Computed values

Task: estimate the DFT (PBEsol) result for GaZnIr$_{2}$ in Fm$\bar{3}$m, cubic (remark: doubtful).
Answer: DOS near E$_{F}$ (about ±0.4 eV) 0.319 states/eV per atom

Q: What does rev-vdW-DF2 give for a neutral Zr monovacancy (site 2 of 3) in Zr$_{5}$P$_{2}$Se$_{4}$ in C2/m, monoclinic (supercell size: 33 atoms)?
A: The DOS near E$_{F}$ (about ±0.4 eV) is 0.390 states/eV per atom.

Q: What does DFT (PBEsol) give for a neutral La monovacancy (9-fold site) in W$_{2}$La$_{3}$N$_{6}$ in I4/mmm, tetragonal (supercell size: 33 atoms)?
A: The DOS near E$_{F}$ (about ±0.4 eV) is 0.306 states/eV per atom.

Task: estimate the DFT (r2SCAN) result for Zn$_{11}$Sr$_{3}$ in C2/m, monoclinic.
Answer: DOS near E$_{F}$ (about ±0.4 eV) 0.386 states/eV per atom

Task: estimate the r2SCAN+SOC result for Ta substituting for Y (next to 10 Ga and 3 Ni) in Y2RuNiGa4 in Amm2 (1 in 8).
Answer: DOS near E$_{F}$ (about ±0.4 eV) 0.558 states/eV per atom

Task: estimate the r2SCAN+rVV10 result for Ni$_{2}$CaO$_{5}$ in Pmmn, orthorhombic.
Answer: DOS near E$_{F}$ (about ±0.4 eV) 0.237 states/eV per atom, spin polarization around the Fermi energy 25.09 % and highest spin magnetic moment among all atomic sites 0.845 μ_B

Q: What does r2SCAN+SOC give for Ta on the Hf site (3-fold site) in BiHf$_{4}$AsP$_{2}$ in P$\bar{6}$m2, hexagonal (1-in-16 replacement)?
A: The DOS near E$_{F}$ (about ±0.4 eV) is 0.239 states/eV per atom.

Q: What does r2SCAN+D3(BJ) give for C on the B site in PtNbB in Cmcm, orthorhombic (1-in-10 replacement)?
A: The DOS near E$_{F}$ (about ±0.4 eV) is 0.374 states/eV per atom.

Q: What does DFT (r2SCAN) give for F on the N site in ZrHfN in P3m1, trigonal (1-in-9 replacement)?
A: The DOS near E$_{F}$ (about ±0.4 eV) is 0.614 states/eV per atom.

Task: estimate the DFT (PBEsol) result for Y on the La site in NiLaO$_{3}$ in R$\bar{3}$c, rhombohedral (1-in-8 replacement).
Answer: DOS near E$_{F}$ (about ±0.4 eV) 0.404 states/eV per atom, total spin magnetic moment of the cell 0.000 μ_B and highest spin magnetic moment among all atomic sites 0.000 μ_B

Task: estimate the HSE06+D3(BJ) result for W$_{3}$TaS$_{2}$Se$_{6}$ in Pm, monoclinic.
Answer: DOS near E$_{F}$ (about ±0.4 eV) 0.186 states/eV per atom

Task: estimate the rev-vdW-DF2 result for Ga on the Pt site in sudovikovite (platinum diselenide) (1-in-9 replacement).
Answer: DOS near E$_{F}$ (about ±0.4 eV) 0.280 states/eV per atom

Task: estimate the DFT (PBEsol) result for Sn on the In site in antiperovskite InSc$_{3}$N (1-in-7 replacement).
Answer: DOS near E$_{F}$ (about ±0.4 eV) 0.476 states/eV per atom

Q: What does v2-sregTM give for a neutral La monovacancy in LaLuO$_{2}$ in R$\bar{3}$m, rhombohedral (supercell size: 28 atoms)?
A: The DOS near E$_{F}$ (about ±0.4 eV) is 0.284 states/eV per atom.

Task: estimate the BEEF-vdW result for a neutral Se-on-Bi antisite in GeBi2Se4 in R-3m (under +0.8% of biaxial strain in the (0001) plane (on the ordered crystal's own axes), 28-atom cell).
Answer: DOS near E$_{F}$ (about ±0.4 eV) 0.427 states/eV per atom

Task: estimate the HSE03 result for Ag substituting for Pt in PtCoO2 in R-3m (1 in 7) (remark: doubtful: the average over energy may be far from the value at the Fermi level itself, and can even change the other way).
Answer: DOS near E$_{F}$ (about ±0.4 eV) 0.066 states/eV per atom